Simulation summary

Compound	System	Theory	Remark	in-plane surface stress τ in the direction of the 5.08 Å cell vector (positive in tension) [N/m]	Transverse surface stress (90° to the 5.08 Å cell axis, tensile > 0) [N/m]	Magnitude of the surface shear stress along the 5.08 Å cell edge [N/m]
freestanding (010)-oriented ZrO2 thin film 12 cation layers thick, cut from the ferroelectric orthorhombic Pca2_1 phase	polar axis along c, clean surfaces	r2SCAN+rVV10	not checked against measurements	-2.07	1.19	0.01